{"compound": "tetragonal intermetallic Zr4ZnSn", "space_group": "P4/mcc, No. 124", "method": "r²SCAN", "nearest neighbours (Sn–Sn) [Å]": 2.81, "nearest neighbours (Zn–Zn) [Å]": 2.81, "nearest neighbours (Zr–Zn) [Å]": 2.87}
{"compound": "monoclinic K3CuP2S7", "space_group": "P2_1/c, No. 14", "method": "r2SCAN+rVV10 shifted to the HSE06 gap", "onset of direct absorption at 1 per μm [eV]": 3.56, "calculated onset above band gap [eV]": 0.13, "onset of direct absorption at 10 per μm [eV]": 3.83, "direct absorption at 589 nm [per μm]": 0.00, "efficiency of an ideal solar cell 0.5 μm thick by direct absorption [%]": 1.0}
{"compound": "orthorhombic Gd7LuO12 (gadolinium lutetium oxide)", "space_group": "I2_12_12_1, No. 24", "method": "r²SCAN", "mean Bader basin volume (Gd) [Å³]": 15.3, "mean Bader basin volume (Lu) [Å³]": 12.7, "mean Bader basin volume (O) [Å³]": 15.9}
{"compound": "RhIr2Al8", "space_group": "Immm", "method": "r²SCAN", "electrons per atom (filled shells, Rh 4d)": 8.5, "band centre from the Fermi level (filled shells, Rh 4d) [eV]": -3.30, "electrons per atom (filled shells, Ir 5d)": 8.2, "band centre from the Fermi level (filled shells, Ir 5d) [eV]": -3.74, "electrons per atom (filled shells, Al 3p)": 2.1, "band centre from the Fermi level (filled shells, Al 3p) [eV]": -4.70}
{"compound": "tetragonal Ca2CuFeO3S", "space_group": "P4/nmm, No. 129", "method": "r²SCAN", "electron density of states mass [m_e]": 11, "effective density of conduction states at 300 K [per cm³]": 9.8e+20, "distance to the next conduction band of its spin [eV]": 0.00, "hole mass [m_e]": 1.6, "hole density of states mass [m_e]": 4.1, "effective density of valence states at 300 K [per cm³]": 2.1e+20}
{"compound": "monoclinic KCd2P3O10", "space_group": "P2_1/m, No. 11", "method": "r²SCAN", "formation energy [eV per atom]": -2.24}
{"compound": "MgNi2O4", "space_group": "Cm", "method": "r2SCAN+U", "mean Bader charge (Mg) [e]": 1.75, "mean Bader charge (Ni) [e]": 1.45, "mean Bader charge (O) [e]": -1.16}
{"compound": "Ba2AuP", "space_group": "R3m", "method": "r2SCAN+rVV10", "electron density of states mass [m_e]": 0.94, "effective density of conduction states at 300 K [per cm³]": 2.3e+19, "distance to the next conduction band [eV]": 1.13, "hole mass [m_e]": 5.5, "hole density of states mass [m_e]": 19, "effective density of valence states at 300 K [per cm³]": 2e+21}
{"compound": "rhombohedral SnNb(PO4)3", "space_group": "R3c, No. 161", "method": "r²SCAN", "hole mass (in the ab plane) [m_e]": 4.1, "hole mass (along c) [m_e]": 7.0}
{"compound": "triclinic C11H10N2O5", "space_group": "P-1, No. 2", "method": "r2SCAN+rVV10", "electrons per atom (filled shells, C 2p)": 2.6, "band centre from the valence band top (filled shells, C 2p) [eV]": -4.61, "electrons per atom (filled shells, H 1s)": 0.7, "band centre from the valence band top (filled shells, H 1s) [eV]": -5.38, "electrons per atom (filled shells, O 2p)": 4.5, "band centre from the valence band top (filled shells, O 2p) [eV]": -3.20}
{"compound": "tetragonal Ni2RuZnC (nickel ruthenium zinc carbide)", "space_group": "P4/mmm, No. 123", "method": "HSE06", "calculated band gap [eV]": 0.00}
{"compound": "tetragonal intermetallic LaHfIr2Al", "space_group": "I-4m2, No. 119", "method": "r²SCAN", "unscreened plasma energy of free electrons [eV]": 3.76, "least unscreened plasma energy over polarisations [eV]": 3.09, "lowest plasmon [eV]": 14.32, "sunlight absorbed by an opaque piece [%]": 45, "daylight through a 10 nm film [%]": 26, "width of hyperbolic range [eV]": 0.00}
{"compound": "monoclinic Li2Ag2ZnF6 (lithium silver zinc fluoride)", "space_group": "C2/m, No. 12", "method": "r²SCAN", "mean Bader charge (Li) [e]": 0.92, "mean Bader charge (Ag) [e]": 0.75, "mean Bader charge (Zn) [e]": 1.49, "mean Bader charge (F) [e]": -0.81}
{"compound": "orthorhombic intermetallic CuAu3Ga2", "space_group": "Pmmn, No. 59", "method": "r²SCAN", "colour CIELAB (L*)": 87, "colour CIELAB (a*)": 0.00, "colour CIELAB (b*)": 8, "colour CIELAB (C*)": 8}
{"compound": "Pb5(PO4)3Br", "space_group": "P63/m", "method": "r²SCAN", "distance to the next valence band [eV]": 0.00}
{"compound": "monoclinic CaNpCl6 (calcium neptunium chloride)", "space_group": "C2/m, No. 12", "method": "r2SCAN+rVV10 shifted to the HSE06 gap", "refractive index at 589 nm (along b)": 1.76, "refractive index at 589 nm (at 37° from a)": 1.79, "refractive index at 589 nm (at 53° from c)": 1.81}